First-principles data

Calculations on (cyclopentadienyl)trimethoxohafnium adsorbed on a full inhibitor layer of acetic acid (bound by AcOH + OH* → C2H3O2* + H2O; 6.7 per nm²), less one molecule per cell, on amorphous HfO₂ surface with an OH density of 6.7 nm⁻² (in-plane cell area 1.19 nm², pressure of the gas 10 Pa) with transition-state theory on optB88-vdW//r2SCAN+rVV10 (remark: not checked against measurements; one patch of a glass that a learned potential made; with estimated vibrations) yield a log10 of the fractional coverage of physisorbed or chemisorbed intact molecules in equilibrium with the gas at 250 °C, not counting reactions of -6.0.
With transition-state theory on rev-vdW-DF2//r2SCAN+rVV10, we obtain for bis(ethylcyclopentadienyl)ruthenium adsorbed on a full inhibitor layer of butanethiol (bound by BuSH → C4H9S* + ½ H2; 5.3 per nm²), less one molecule per cell, on (2×1)-O/W(110) with 1/2 ML of O at 3-fold sites (in-plane cell area 1.70 nm², pressure of the gas 10 Pa) (remark: not checked against measurements; the reference layer relaxed to a lower form; with estimated vibrations) a log10 of the fractional coverage of physisorbed or chemisorbed intact molecules in equilibrium with the gas at 250 °C, not counting reactions of -9.0.
Calculations on tricarbonyl(trimethylenemethane)ruthenium adsorbed on a full inhibitor layer of aniline (bound by aniline → C6H6N* + ½ H2; 4.0 per nm²), less one molecule per cell, on Ru(0001), with a quarter layer of O in hcp hollows (2×2) (1.76 nm² cell, gas at 10 Pa) with transition-state theory on optB88-vdW//r2SCAN+rVV10 (remark: not checked against measurements; with estimated vibrations) yield a log10 of the fractional coverage of physisorbed or chemisorbed intact molecules in equilibrium with the gas at 250 °C, not counting reactions of -3.5.
With transition-state theory on r2SCAN+rVV10, we obtain for tricarbonyl(trimethylenemethane)ruthenium adsorbed on Cu(100) bearing 0.5 ML of fourfold-hollow Cl in a centred (2×2) arrangement (in-plane cell area 1.01 nm², pressure of the gas 10 Pa) (remark: not checked against measurements) a log10 of the fractional coverage of physisorbed or chemisorbed intact molecules in equilibrium with the gas at 250 °C, not counting reactions of -9.2.
Calculations on bis(cyclopentadienyl)ruthenium adsorbed on amorphous Si3N4 with 4.3 F and 4.3 NH per nm² (1.16 nm² cell, gas at 10 Pa) with transition-state theory on r2SCAN+rVV10 (remark: not checked against measurements; one patch of a glass that a learned potential made; the slab has a lower form) yield a log10 of the fractional coverage of physisorbed or chemisorbed intact molecules in equilibrium with the gas at 250 °C, not counting reactions of -6.9.
With transition-state theory on rev-vdW-DF2//r2SCAN+rVV10, we obtain for MoF6 adsorbed on a full inhibitor layer of (dimethylamino)trimethylsilane (bound by SiMe3(NMe2) → SiC5H14N* + ½ H2; 2.0 per nm²) on bare Mo(110) slab (in-plane cell area 1.54 nm², pressure of the gas 10 Pa) (remark: not checked against measurements; with estimated vibrations) a log10 of the fractional coverage of physisorbed or chemisorbed intact molecules in equilibrium with the gas at 400 °C, not counting reactions of 0.0.
Calculations on tricarbonyl(trimethylenemethane)ruthenium adsorbed on a full inhibitor layer of (dimethylamino)dimethyl(octyl)silane (bound by SiMe2(nOct)(NMe2) + H* → SiC10H23* + C2H7N; 2.8 per nm²) on amorphous SiO₂ surface with an OH density of 4.1 nm⁻² (in-plane cell area 1.45 nm², pressure of the gas 10 Pa) with transition-state theory on optB88-vdW//r2SCAN+rVV10 (remark: not checked against measurements; one patch of a glass that a learned potential made; the slab has a lower form; with estimated vibrations) yield a log10 of the fractional coverage of physisorbed or chemisorbed intact molecules in equilibrium with the gas at 250 °C, not counting reactions of -4.4.
Calculations on bis(ethylcyclopentadienyl)ruthenium adsorbed on a full inhibitor layer of butanethiol (bound by BuSH → C4H9S* + H*; 4.4 per nm²), less one molecule per cell, on unpassivated (010)-oriented NiSi (Pnma axes, with b the smallest lattice constant) (in-plane cell area 1.13 nm², pressure of the gas 10 Pa) with transition-state theory on rev-vdW-DF2//r2SCAN+rVV10 (remark: not checked against measurements; a better pose may have been missed; the reference layer relaxed to a lower form; the slab has a lower form; with estimated vibrations) yield a log10 of the fractional coverage of physisorbed or chemisorbed intact molecules in equilibrium with the gas at 250 °C, not counting reactions of -9.7.
Calculations on H2 adsorbed on TiN(111), with a full layer of O in the places of the next N, and H on one O in three, carrying the product of O-H* + CoCp2 → O-Co(C5H5)* + CpH (in-plane cell area 0.93 nm², pressure of the gas 10 Pa) with transition-state theory on r2SCAN+rVV10 (remark: not checked against measurements; the precursor's own reaction is doubtful) yield a log10 of the fractional coverage of physisorbed or chemisorbed intact molecules in equilibrium with the gas at 250 °C, not counting reactions of -7.5.
With transition-state theory on rev-vdW-DF2//r2SCAN+rVV10, we obtain for bis(ethylcyclopentadienyl)ruthenium adsorbed on a full inhibitor layer of pyridine (bound by pyridine → pyridine*; 1.9 per nm²), less one molecule per cell, on amorphous-like RuO₂ layer on Ru(0001) with 3.8 surface OH per nm² (modelling Ru's native oxide) (in-plane cell area 1.57 nm², pressure of the gas 10 Pa) (remark: not checked against measurements; its electronic state is in doubt; one patch of a glass that a learned potential made; with estimated vibrations) a log10 of the fractional coverage of physisorbed or chemisorbed intact molecules in equilibrium with the gas at 250 °C, not counting reactions of -3.3.
With transition-state theory on rev-vdW-DF2//r2SCAN+rVV10, we obtain for bis(ethylbenzene)molybdenum adsorbed on bare noncrystalline Al₂O₃ (in-plane cell area 1.11 nm², pressure of the gas 10 Pa) (remark: this method missed its lab check on desorption; crowded by its periodic images; includes a rearrangement of the surface; one patch of a glass that a learned potential made) a log10 of the fractional coverage of physisorbed or chemisorbed intact molecules in equilibrium with the gas at 250 °C, not counting reactions of -0.8.
Calculations on MoO2Cl2 adsorbed on Si(100)-(2×1), with one NH2 and one H on each dimer, and every NH2 on the same side of the row (1.18 nm² cell, gas at 10 Pa) with transition-state theory on optB88-vdW//r2SCAN+rVV10 (remark: not checked against measurements) yield a log10 of the fractional coverage of physisorbed or chemisorbed intact molecules in equilibrium with the gas at 250 °C, not counting reactions of -4.2.